Within r²SCAN+U, K2MgCrF6 in No. 139 is found to have a nearest-neighbour Mg–F distance of 1.96 angstrom, a nearest-neighbour Cr–F distance of 1.99 angstrom and a nearest-neighbour K–F distance of 2.82 angstrom.
C28H30MnN6O8S2 in No. 2 was studied in r²SCAN+rVV10, where its nearest-neighbour N–Mn distance equals 2.16 angstrom.
Within DFT (r2SCAN), Zr6InSb2 in No. 189 is found to have a nearest-neighbour Zr–In distance of 2.81 angstrom and a nearest-neighbour Zr–Sb distance of 2.92 angstrom.
Within DFT (r2SCAN), SrInSn4 in Immm is found to have a shortest Sn–Sn bond length of 2.96 angstrom, a nearest-neighbour In–Sn distance of 3.26 angstrom and a nearest-neighbour Sr–In distance of 3.59 angstrom.
Within r²SCAN+U, RbPu2Br5 in I4/mcm is found to have a nearest-neighbour Pu–Br distance of 3.06 angstrom and a nearest-neighbour Rb–Br distance of 3.64 angstrom.
Within r²SCAN+rVV10, Ca2YSe3 in Immm is found to have a nearest-neighbour Y–Se distance of 2.89 angstrom and a nearest-neighbour Ca–Se distance of 2.91 angstrom.
Within DFT (r2SCAN), Ti5Zn2In in No. 139 is found to have a nearest-neighbour Ti–Zn distance of 2.77 angstrom and a nearest-neighbour Ti–In distance of 2.87 angstrom.
Within r²SCAN+rVV10, K3GaS3 in No. 12 is found to have a nearest-neighbour Ga–S distance of 2.24 angstrom and a nearest-neighbour K–S distance of 3.01 angstrom.
NaFeBr4 in No. 112 was studied in r²SCAN+U+rVV10, where its nearest-neighbour Fe–Br distance equals 2.36 angstrom and its nearest-neighbour Na–Br distance equals 2.79 angstrom.
Within DFT (r2SCAN), Ta2W2O11 in No. 5 is found to have a nearest-neighbour W–O distance of 1.79 angstrom and a nearest-neighbour Ta–O distance of 1.81 angstrom.
CoSn4 in No. 123 was studied in DFT (r2SCAN), where its nearest-neighbour Co–Sn distance equals 2.68 angstrom.
Within DFT (r2SCAN), Sr2ZnGa3 in No. 69 is found to have a shortest Ga–Ga bond length of 2.49 angstrom, a nearest-neighbour Zn–Ga distance of 2.51 angstrom and a nearest-neighbour Sr–Zn distance of 3.42 angstrom.
Within r²SCAN+rVV10, Ta3SeCl7 in No. 156 is found to have a nearest-neighbour Ta–Cl distance of 2.41 angstrom and a nearest-neighbour Ta–Se distance of 2.51 angstrom.
Within DFT (r2SCAN), Hf3Nb2In3 in No. 71 is found to have a nearest-neighbour Nb–In distance of 2.97 angstrom and a nearest-neighbour Hf–In distance of 2.98 angstrom.
Pd2Au6Bi in No. 12 was studied in DFT (r2SCAN), where its shortest Au–Au bond length equals 2.80 angstrom and its nearest-neighbour Pd–Bi distance equals 2.84 angstrom.
C24H32CoN10O10 in P-1 was studied in r²SCAN+rVV10, where its nearest-neighbour Co–N distance equals 2.10 angstrom.
RuAl6Ge2 in No. 189 was studied in DFT (r2SCAN), where its nearest-neighbour Ru–Al distance equals 2.52 angstrom and its nearest-neighbour Al–Ge distance equals 2.58 angstrom.
NaNi3(CO3)4 in No. 155 was studied in r²SCAN+U, where its nearest-neighbour C–O distance equals 1.27 angstrom, its nearest-neighbour Ni–O distance equals 1.99 angstrom and its nearest-neighbour Na–O distance equals 2.39 angstrom.
Within r²SCAN+rVV10, C5H18Cl3N5O3RuS in No. 4 is found to have a nearest-neighbour C–Cl distance of 1.72 angstrom, a nearest-neighbour Ru–S distance of 2.10 angstrom and a nearest-neighbour H–Cl distance of 2.12 angstrom.
Within DFT (r2SCAN), Ti3Mn2Cu in No. 123 is found to have a nearest-neighbour Ti–Mn distance of 2.65 angstrom and a nearest-neighbour Ti–Cu distance of 2.67 angstrom.
Within DFT (r2SCAN), Ti4CoN2 in No. 63 is found to have a nearest-neighbour Ti–N distance of 2.08 angstrom and a nearest-neighbour Ti–Co distance of 2.38 angstrom.
Within DFT (r2SCAN), VCuAl in P4/nmm is found to have a shortest V–V bond length of 2.43 angstrom and a nearest-neighbour Cu–Al distance of 2.54 angstrom.
HoAsSe in Pnma was studied in DFT (r2SCAN), where its shortest As–As bond length equals 2.56 angstrom and its nearest-neighbour Ho–Se distance equals 2.87 angstrom.
Ti5As3N in No. 193 was studied in DFT (r2SCAN), where its nearest-neighbour Ti–N distance equals 2.14 angstrom and its nearest-neighbour Ti–As distance equals 2.59 angstrom.
MgCu2Zn2 in No. 166 was studied in DFT (r2SCAN), where its shortest Cu–Cu bond length equals 2.42 angstrom, its nearest-neighbour Cu–Zn distance equals 2.54 angstrom and its nearest-neighbour Mg–Cu distance equals 2.64 angstrom.
Within DFT (r2SCAN), CsLaO2 in No. 194 is found to have a nearest-neighbour La–O distance of 2.47 angstrom and a nearest-neighbour Cs–O distance of 3.14 angstrom.
Within r²SCAN+rVV10, Tl3Hg2PaSe6 in No. 12 is found to have a nearest-neighbour Hg–Se distance of 2.53 angstrom, a nearest-neighbour Pa–Se distance of 2.69 angstrom and a nearest-neighbour Tl–Se distance of 3.11 angstrom.
Ca5Sn2As6 in No. 55 was studied in r²SCAN+rVV10, where its nearest-neighbour Sn–As distance equals 2.58 angstrom and its nearest-neighbour Ca–As distance equals 2.99 angstrom.
Zr3NiCu2 in No. 65 was studied in DFT (r2SCAN), where its nearest-neighbour Zr–Ni distance equals 2.72 angstrom and its nearest-neighbour Zr–Cu distance equals 2.76 angstrom.
Ti2Ni4GaAl in No. 123 was studied in DFT (r2SCAN), where its nearest-neighbour Ni–Al distance equals 2.52 angstrom, its nearest-neighbour Ti–Ni distance equals 2.52 angstrom and its nearest-neighbour Ni–Ga distance equals 2.54 angstrom.
Within DFT (r2SCAN), YRu2Al10 in No. 63 is found to have a nearest-neighbour Ru–Al distance of 2.56 angstrom, a shortest Al–Al bond length of 2.62 angstrom and a nearest-neighbour Y–Al distance of 3.13 angstrom.
HfZr5Ti2 in No. 71 was studied in DFT (r2SCAN), where its nearest-neighbour Zr–Ti distance equals 2.84 angstrom and its shortest Hf–Hf bond length equals 3.11 angstrom.